{"compound": "amorphous SiO2 dried to 1.4 free OH per nm², with strained Si atoms exposed", "system": "reaction Hf(NMe2)4 → HfC4H12N2* + C2H6N* + C2H6N* (Hf(NMe2)4 = tetrakis(dimethylamido)hafnium) at a full inhibitor layer of butanethiol (bound by BuSH → C4H9S* + H*; 0.7 per nm²), surface cell area 1.45 nm²", "method": "r2SCAN+rVV10", "remark": "an unconfirmed saddle; one patch of a glass that a learned potential made; the slab has a lower form", "TS N···Si distance, shorter reacting contact [Å]": 1.89, "longer reacting N–Si bond distance at the saddle point [Å]": 2.42, "TS Si···O distance, shorter reacting contact [Å]": 1.68, "longer reacting Si–O bond distance at the saddle point [Å]": 1.92, "transition-state Hf–O distance (reacting atoms) [Å]": 2.40}